Calculated properties

G0W0@ωB97X-D3(BJ)//ωB97X-D3(BJ) run on gaseous AsH(NEtMe)2, name: bis(ethylmethylamino)arsine (remark: not checked against measurements) finished: EB of occupied level 15 (numbered from the HOMO, degenerate levels grouped) = 20.5 eV, EB of occupied level 16 (numbered from the HOMO, degenerate levels grouped) = 21.7 eV, EB of occupied level 17 (numbered from the HOMO, degenerate levels grouped) = 22.0 eV, EB of occupied level 18 (numbered from the HOMO, degenerate levels grouped) = 23.9 eV, EB of occupied level 19 (numbered from the HOMO, degenerate levels grouped) = 27.6 eV